Calculated properties

| compound | space group | system | method | result |
|---|---|---|---|---|
| monoclinic Bi2Sb4Te9 | Cm, no. 8 | two-dimensional crystal, number of layers: 1 | PBE+D3(BJ) | cleavage energy 0.45 J/m² |
| CdZn3O4 | R3m | - | PBE | lattice constant a 3.334 Å; lattice constant c 33.33 Å |